r2SCAN meta-GGA run on Ca2Mo2Si2C (space group C2/m) finished: unscreened intraband plasma energy = 2.32 eV, lowest unscreened intraband plasma energy over electric-field directions = 1.96 eV, position of the lowest plasmon resonance = 17.00 eV, fraction of incident sunlight absorbed by an opaque specimen = 51 %, luminous transmittance of a 10 nm thick film = 24 %, hyperbolic bandwidth = 0.00 eV
r2SCAN meta-GGA run on EuMn2GeN (space group Cmcm) finished: E_f = -0.75 eV/atom